Calculated properties

Mg4Ta2O9 [P321]
functional: DFT (r2SCAN)
remark: doubtful: it includes the strain energy of another functional's geometry
ΔE relative to the P3̄c1 ordered structure (50% unlike pairs): 138.6 meV/atom